First-principles data

Compound	Space group	Case	Theory	Remark	Result
diamond cubic Si	Fd-3m	Sn on Si's site next to interstitial F, charge 0, spin 1/2, about Cs symmetry, nucleus: Si with 4 Si at 2.33 to 2.36 Å, 5.44 Å from the atom with the most spin	r2SCAN on HSE06 geometries	this charge is never the stable one; probably depends on the cell's size	site spin magnetisation (Voronoi-cell integration) 0.017 electrons
4H-carborundum	-	Si_i center, 4H polytype, charge +3, spin 1/2, about C3v symmetry, nucleus: Si with 3 C at 1.83 Å and 6 Si at 2.36 to 2.37 Å, part of the defect and with the most spin	PBEsol on HSE06 geometries	this charge is never the stable one	site spin magnetisation (Voronoi-cell integration) 0.301 electrons
monoclinic hafnium(IV) oxide	P2_1/c	Mn_Hf center, charge 0, spin 3/2, about C1 symmetry, nucleus: Hf with 7 O at 2.04 to 2.22 Å, 3.1 Å from the atom with the most spin	HSE06	-	site spin magnetisation (Voronoi-cell integration) 0.003 electrons; PAW-sphere s spin population of the atom 0.001 electrons; Nd↑ − Nd↓ in the atom's PAW sphere 0.002 electrons